ReNi4 (No. 87) was studied in MACE-MPA-0 (machine-learned potential), where its B0 equals 256 GPa. Within PET-MAD-S 1.6 (machine-learned potential), Si4CSn3 (No. 6) (+1% uniaxial strain along [010]) is found to have a volume per atom of 22.0 A^3/atom. zircon-type cerium(III) vanadate was studied in revPBE (remark: doubtful), where its D(E) averaged from about 0.4 eV below to about 0.4 eV above EF equals 0.853 states/eV per atom and its spin polarization near EF equals 87.35 %. GdMnPb (No. 194) was studied in GGA-PBEsol (remark: not the ground state), where its magnetization M equals 3.55 μB/atom.